Computed values

* (100)-oriented Pd5Ag7 surface (C2/m, #12), 19.3 Å slab: DFT (PBEsol) theoretical energy gap 0.00 eV
* ZnAl (P4/mmm, #123): DFT (PBEsol) formation energy 0.03 eV per atom
* ordered PdTeSe0.5S0.5 (P3m1, #156), 2D sheet, layer count 3: r²SCAN+D3(BJ) density of states within about 0.2 eV of the Fermi energy 0.374 states/eV per atom
* NbS (P-3m1, #164): PBEsol+DMFT largest persistent d-electron local moment in the paramagnet 0.132 μ_B, largest unscreened (instantaneous) d-shell local moment 1.694 μ_B
* Ni2AuCuPb4 (P2/m, #10): DFT (PBEsol) density of states within about 0.4 eV of the Fermi energy 0.536 states/eV per atom
* Mo3ReSe8 (Imm2), As substituting for Se (site 4 of 4), 1 in 16: r²SCAN+D3(BJ) substitution energy 0.06 eV
* chalcopyrite-type CuPN2, substitutional Ru impurity at the Cu site, 1 out of 8: hybrid DFT (HSE06) (remark: doubtful: the moment doesn't fit the electron count, so bands are partly filled on this k-mesh) theoretical maximum bandgap in the neighbourhood of the Fermi energy 0.670 eV, theoretical energy gap between occupied and unoccupied states 0.000 eV, total spin moment ms of the cell 1.5 μ_B, largest on-site spin moment 1.107 μ_B
* NaLaTi2O6 (R3, #146), neutral Ti-on-La antisite, supercell size: 40 atoms, reference: pure elements: vdW-DF-cx (remark: doubtful: it includes the strain energy of another functional's geometry) energy of formation 3.52 eV